DFT results

B2GP-PLYP-D3(BJ)//ωB97X-D3(BJ) predicts that gaseous SeBr4 (name: selenium tetrabromide) (remark: not checked against measurements) has a first vertical ionization energy of 9.46 eV, an IE_ad (rearranged cation structure) of 8.60 eV, a vertical electron affinity EA_v of 2.47 eV, an EA_ad of 3.76 eV and an E(neutral) − E(anion) at the anion's equilibrium geometry of 4.53 eV.
HSE06 on r2SCAN geometries gives an In atom (bonded to 5 O; 3.91 Å from the defect) at interstitial H (charge -1; as H on metal; nearest metals Zn at 1.8 Å, In at 1.9 Å, In at 2.8 Å, Ga at 2.8 Å and In at 3.1 Å) in a-InGaZnO4 at a low density of 5.24 g/cm³ (remark: such values missed their lab check, which had only other elements; a learned potential made the glass; usually not the lowest form at this charge) a ¹¹⁵In NMR quadrupolar coupling parameter C_Q of 272 MHz.
HSE06 on r2SCAN geometries predicts that an In atom (with a share of the trapped electrons; neighbours O at 2.10, 2.25, 2.33 and 2.40 Å; nearest metal In at 2.82 Å; 2.94 Å from the defect) at interstitial H (charge -1; as a hydroxyl; nearest metals In at 2.6 Å, In at 2.7 Å, In at 2.9 Å, In at 2.9 Å and Ga at 3.2 Å) in amorphous mixed oxide of indium, gallium and zinc in the atomic proportions 3:2:1 (remark: such values missed their lab check, which had only other elements; a learned potential made the glass; it may ionize in a larger cell; metals trap two of the electrons, and in HSE06 such forms are almost never as stable as charge +1) has a ¹¹⁵In NMR quadrupolar coupling parameter C_Q of -309 MHz and an EFG tensor asymmetry of 0.51.
LAK on r2SCAN geometries gives a Zn atom (bonded to 4 O; 3.28 Å from the defect) at interstitial H (charge +1; as a hydroxyl; nearest metals Zn at 2.4 Å, Ga at 2.5 Å, Zn at 2.7 Å, Zn at 2.7 Å and Zn at 2.7 Å) in amorphous In-Ga-Zn oxide (In:Ga:Zn = 1:1:4) (remark: such values missed their lab check; a learned potential made the glass; includes a lasting rearrangement of the glass) a ⁶⁷Zn NQCC (C_Q) of -18.7 MHz.
transition-state theory on r2SCAN+rVV10 predicts that one He atom in organosilicate glass (SiCOH) with two methyl groups to three Si (modelled as Si27C18O45H54) (at one cell's bottleneck, centred 2.26 Å from the nearest atom of the undisturbed glass, closest contact He to H 2.45 Å) (remark: not checked against measurements; the glass is a bond-switching model; what the saddle joins is unconfirmed; the barrier is only a lower bound for its path; uncertain by an order of magnitude or more; a real film may be far more permeable) has a log10 of that cell's dilute-gas permeability in mol/(m s Pa) at 25 °C of -13.1, a log10 of that cell's dilute-gas permeability in mol/(m s Pa) at 200 °C of -12.8 and a log10 of that cell's dilute-gas permeability in mol/(m s Pa) at 400 °C of -12.6.
ωB97M-V//ωB97X-D3(BJ) gives the gas-phase dissociation GeMe2(NH2)2⁺ → GeMe2(NH2)⁺ + NH2 (remark: not checked against measurements) a dissociation energy (T = 0 K) of 1.41 eV.
RPBE//rev-vdW-DF2 gives the reaction Ti(HN(CH3)2)(NH)* → Ti(NH)* + HN(CH3)2* on N/Ti-terminated TiN(100) (remark: this method puts whole depositions too far uphill) a reaction energy with each species adsorbed separately of 0.67 eV.
RPBE gives Ni2B (space group I4/mcm) (remark: not checked against measurements) an AFS (sum of spin-up and spin-down) of 38.4 Å⁻², an average Fermi velocity of 3.73 ×10⁵ m/s and a DOS at EF of 0.640 states/(eV atom).
harmonic transition-state theory on RPBE//rev-vdW-DF2 predicts that CCC(C)CCHCO* → CHCC(C)CC* + CO* on Ru(10-11) has a log10 kf(200 °C) in s⁻¹ of 11.6, a log10 kf(300 °C) in s⁻¹ of 12.0, a log10 kf(400 °C) in s⁻¹ of 12.3 and a base-10 logarithm of the per-site reverse rate constant in s⁻¹ at 300 °C and unit coverages of 1.3.
r2SCAN on r2SCAN+rVV10 geometries predicts that an N atom (in C2H6N; bonded to 2 C, and to 2 Mo of the surface) of reacted Ta(NMe2)5 (split into C8H24N4Ta (on Mo) and C2H6N (on Mo)) on adsorbate-free Mo(110) (coverage = 0.89/nm2) (remark: other products may be lower) has a Q_Bader of N (ground state) of -1.22 e, a N Bader charge (core-hole state, incl. hole charge) of -1.20 e and a number of electrons gained by the adsorbate on core-hole formation from Bader analysis, which overestimates the charge transfer of 0.65.
r2SCAN with semicore states predicts that an O atom (bonded to 3 In and 1 Zn at 1.92 to 2.50 Å) in amorphous In-Zn oxide (In:Zn = 5:1) (defect-free, quenched sample 2) (remark: such values missed their lab check; a learned potential made the glass) has an electric quadrupole coupling constant C_Q of the O-17 nucleus of -1.60 MHz.
HISS gives a S_{Si} center in zincblende Si0.5Ge0.5 (alloy with ordered site occupancy, spin-only moment 0 μ_B at charge state +2, 1 μ_B at charge state +1) a mass-weighted atomic displacement between the relaxed +2 and +1 charge states of 0.60 amu^½ Å and a maximum displacement of any atom between the q = +2 and q = +1 geometries of 0.02 Å.
HISS predicts that an In DB (neighbors: 2 P, 1 O) near the Al2O3/InP(001) interface (In-terminated InP) (0.4 Å into the InP from interface 2, the lower cation-terminated (001) face of InP against Al2O3, total charge 0, reaction: In-H → bare In + H in a nearby bond) (remark: one path at one site in one model; the bonds that change differ from those named; the products have a lower arrangement; not checked against measurements) has a backward barrier of 0.85 eV and a reaction energy, ΔE of 0.47 eV.
RPBE predicts that the Ta_Co substitutional defect at the Σ11 (113) symmetric [1-10]-tilt grain boundary in fluorite CoSi2 (1 solute atom per 0.94 nm²) (remark: not checked against measurements; the fracture surfaces are metastable) has a change in Griffith work of interfacial separation per solute atom (Rice-Wang, negative if embrittling), solute at the energetically preferred site on either fracture surface of -0.69 eV.
LDA gives o-HfO2:Zr (Pca2₁, 50% of cations) with the dopants filling successive neighbouring cation planes stacked along [100] (Hf16Zr16O64 supercell, zero stress) a one third of the trace of the static dielectric tensor at fixed strain of 22.7, an ε11^S (static, a = long axis) of 20.1, a static dielectric constant along b at fixed strain of 25.1 and an ε33^S (static, polar axis c) of 23.1.
HSE06 on r2SCAN geometries predicts that an O atom (bonded to 1 In and 3 Zn; to 1 In, 1 Ga and 2 Zn without the defect; 2.63 Å from the defect) at an O vacancy holding one H (charge -1; as H on metal; the missing O was bonded to 1 In, 1 Ga and 2 Zn; nearest metals Zn at 2.0 Å, Ga at 2.0 Å, In at 2.1 Å, Zn at 2.3 Å and Zn at 3.4 Å) in amorphous In-Ga-Zn oxide (In:Ga:Zn = 1:1:2) (remark: such values missed their lab check; a learned potential made the glass; it may ionize in a larger cell; metals trap two of the electrons, and in HSE06 such forms are almost never as stable as charge +1) has an electric quadrupole coupling constant C_Q of the O-17 nucleus of -1.71 MHz.